Simulation summary

Crystal; Space group; System; Theory; Binding energy of the lowest direct exciton [eV]; Refractive index at 589 nm with excitons
CaSnTeO6; P312; +1% uniaxial strain along [1-100]; HSE06+BSE; 1.039; 1.918